First-principles data

HfF4·3H2O in #14
functional: r²SCAN+rVV10
effective hole mass 18° away from the [101] direction: 16 m_e
hole effective mass along [010]: 21 m_e
effective hole mass 10° away from the [10−1] direction: 45 m_e

SrLaCuSi3 in #69
functional: r2SCAN
shortest Cu–Si bond length: 2.33 Å
shortest La–Si bond length: 3.23 Å
shortest Sr–Cu bond length: 3.27 Å